oxygen interstitial (O_i) in amorphous In2O3, at a site where it rests at charge 0 as a peroxide ion, with O bonded to In at 2.12 Å, In at 2.20 Å, and O bonded to In at 2.17 Å, In at 2.21 Å
functional: HSE06 (relaxed in HSE06)
remark: a learned potential made the glass; not checked against measurements, and a related check on crystals missed; the RPA puts such levels lower in energy; one site in one model; includes a lasting rearrangement of the glass
(0/2-) thermodynamic transition level below the conduction band edge: 0.71 eV

O interstitial in low-density amorphous InGaZnO4 (5.24 g/cm³), at a site where it rests at charge 0 as a peroxide ion, with O bonded to Ga at 1.93 Å, Zn at 2.25 Å, In at 2.48 Å, and O bonded to Zn at 2.11 Å, In at 2.15 Å, Zn at 2.38 Å
functional: HSE06
remark: a learned potential made the glass; not checked against measurements, and a related check on crystals missed; the RPA puts such levels lower in energy; one site in one model; includes a lasting rearrangement of the glass
(0/2-) thermodynamic transition level below the conduction band edge: 1.29 eV

N dopant at the O site of amorphous In-Zn-O with cation ratio In:Zn = 2:1, at an O site originally bonded to Zn at 1.94 Å, Zn at 2.03 Å, In at 2.19 Å, In at 2.20 Å
functional: r²SCAN
remark: a learned potential made the glass; not checked against measurements, and a related check on crystals missed; the RPA puts such levels lower in energy; one site in one model; in a larger cell the conduction band may take its electrons
(+/-) thermodynamic transition level below the conduction band edge: 0.20 eV

F dopant at the O site of amorphous In-Ga-O with cation ratio In:Ga = 1:5, at an O site originally bonded to Ga at 1.84 Å, Ga at 1.87 Å, In at 2.09 Å
functional: HISS
remark: a learned potential made the glass; not checked against measurements; one site in one model; one of its charges may have a lower form; includes a lasting rearrangement of the glass
(+/-) thermodynamic transition level below the conduction band edge: -0.28 eV

a-In-Ga-Zn-O (In:Ga:Zn = 5:1:6) containing an O_i defect, at a site where it rests at charge 0 as a peroxide ion, with O bonded to Zn at 1.97 Å, Zn at 1.99 Å, and O bonded to In at 2.15 Å, In at 2.24 Å
functional: HISS
remark: a learned potential made the glass; not checked against measurements, and a related check on crystals missed; a single hole may be bound too weakly; one site in one model; a lower form of another sort isn't counted
(0/-) thermodynamic transition level below the conduction band edge: 0.16 eV

O interstitial in amorphous Ga-Zn-O (Ga:Zn = 1:1), mean over sites
functional: DD-PBE0
remark: a learned potential made the glass; not checked against measurements, and a related check on crystals missed
(0/2-) thermodynamic transition level below the conduction band edge: 1.98 eV
(0/2-) thermodynamic transition level above the valence band edge: 2.22 eV

a-In-Ga-Zn-O (In:Ga:Zn = 4:1:1) containing an O_i defect, at a site where it rests at charge 0 as a peroxide ion, with O bonded to Zn at 2.01 Å, In at 2.21 Å, In at 2.65 Å, and O bonded to In at 2.20 Å, In at 2.26 Å
functional: HSE06
remark: a learned potential made the glass; not checked against measurements, and a related check on crystals missed; a single hole may be bound too weakly; one site in one model; includes a lasting rearrangement of the glass
(0/-) thermodynamic transition level below the conduction band edge: -0.13 eV
(-/2-) thermodynamic transition level below the conduction band edge: 0.95 eV
(-/2-) thermodynamic transition level above the valence band edge: 1.34 eV

F_O in amorphous In-Ga-Zn-O (In:Ga:Zn = 3:2:1), at an O site originally bonded to Ga at 1.87 Å, Zn at 2.04 Å, Zn at 2.09 Å, In at 2.10 Å
functional: HSE06 (relaxed in HSE06)
remark: a learned potential made the glass; not checked against measurements; one site in one model; one of its charges may have a lower form; includes a lasting rearrangement of the glass
(+/-) thermodynamic transition level below the conduction band edge: -1.07 eV

O vacancy in amorphous Sn–Zn–O with a cation ratio Sn:Zn of 1:1, mean over sites
functional: r²SCAN
remark: a learned potential made the glass; not checked against measurements; the RPA puts such levels lower in energy; some of its traps are shallow in r2SCAN, and may ionise in a larger cell
(2+/0) thermodynamic transition level below the conduction band edge: -0.18 eV
E_CBM − ε(+2/0), with any energy-lowering hop made in each charge state: -0.41 eV
+2/0 transition level below the conduction band, with both charges kept at one site: -0.03 eV

O vacancy in amorphous In–Ga–Zn–O with a cation ratio In:Ga:Zn of 2:3:1, mean over sites
functional: HSE06 (relaxed in HSE06)
remark: a learned potential made the glass; not checked against measurements; the RPA puts such levels lower in energy; some of its traps are shallow in r2SCAN, and may ionise in a larger cell
(2+/0) thermodynamic transition level below the conduction band edge: -0.04 eV

interstitial O in amorphous Ga-Zn oxide (Ga:Zn = 1:5), at a site where it rests at charge 0 as a peroxide ion, with O bonded to Zn at 2.02 Å, Zn at 2.03 Å, Zn at 2.10 Å, and O bonded to Zn at 1.96 Å, Zn at 2.16 Å
functional: DD-PBE0
remark: a learned potential made the glass; not checked against measurements, and a related check on crystals missed; a single hole may be bound too weakly; one site in one model; includes a lasting rearrangement of the glass
(0/-) thermodynamic transition level below the conduction band edge: 0.99 eV
acceptor ionization energy (0/-): 2.55 eV

O vacancy in amorphous In–Ga–Zn–O with a cation ratio In:Ga:Zn of 10:1:1, mean over 7 sites with 3 In around the O site
functional: HSE06
remark: a learned potential made the glass; not checked against measurements; the RPA puts such levels lower in energy; leaves out sites that trap nothing; some of its traps are shallow in r2SCAN, and may ionise in a larger cell
(2+/0) thermodynamic transition level below the conduction band edge: -0.42 eV

F_O in amorphous In-Ga-Zn-O (In:Ga:Zn = 2:2:1), at an O site originally bonded to In at 2.05 Å, In at 2.13 Å, In at 2.16 Å
functional: HISS
remark: a learned potential made the glass; not checked against measurements; one site in one model; includes a lasting rearrangement of the glass
(+/-) thermodynamic transition level below the conduction band edge: 0.04 eV

an interstitial O2 molecule in amorphous Ga-Zn oxide (Ga:Zn = 5:1), at a site beside a void where it rests at charge 0 as a triplet O2 molecule, with O bonded to no metal, and O bonded to no metal
functional: r²SCAN
remark: a learned potential made the glass; not checked against measurements, and a related check on crystals missed; one site in one model
(0/2-) thermodynamic transition level below the conduction band edge: 0.71 eV
(0/-) thermodynamic transition level below the conduction band edge: 0.50 eV
(-/2-) thermodynamic transition level below the conduction band edge: 0.93 eV

oxygen interstitial (O_i) in amorphous Ga2O3, at a site where it rests at charge 0 as a peroxide ion, with O bonded to Ga at 1.93 Å, Ga at 1.95 Å, and O bonded to Ga at 1.93 Å
functional: HSE06 (relaxed in HSE06)
remark: a learned potential made the glass; not checked against measurements, and a related check on crystals missed; the RPA puts such levels lower in energy; one site in one model; includes a lasting rearrangement of the glass
(0/2-) thermodynamic transition level below the conduction band edge: 1.63 eV

tetragonal ordered Ge0.25Si0.75 [P-4m2, #115], Ge-site O, an ordered alloy
functional: DD-RSH-CAM
remark: a charge may not be stable; this method missed its lab check
(0/-) thermodynamic transition level below the conduction band edge: 0.11 eV